r2SCAN gives Al1 Cr1 O3(11-20) surface in R3c an E_surf of 2.19 J m⁻².

r2SCAN predicts that the (2-1-13) surface of LiZnCl3 in R-3 has an E_surf of 0.12 J m⁻².